Calculated properties

Task: estimate the PBEsol result for Si: silicon with 1 As and 3 Si added, in charge state +2, structure e90fad.
Answer: energy from the start 0.52 eV